Calculated properties

When the first transition state in the aqueous cleavage of the In-O bond of In(OH)2(H2O)-OIn(OH)2(H2O) (a cluster model of In2O3) by HCl (3 further explicit waters, etchant at 1 mol/L, its parts already together, a path on which the metal first binds the new group; at this point: In-Cl forms) is calculated with B3LYP-D4/C-PCM, the ∠(incoming group···central atom–leaving group) is 74 degrees.